Computed values

Compound & Space group & Theory & Bulk modulus B$_0$ [GPa] & observed \\
\hline
ZnSiO$_3$ & C2/m & MACE-MPA-0+D3(BJ) (machine-learned potential) & 97 & ZnSiO3 (high-pressure P21/c clinopyroxene): bulk modulus = 68 GPa (high-pressure phase, K0 referred to zero pressure) \\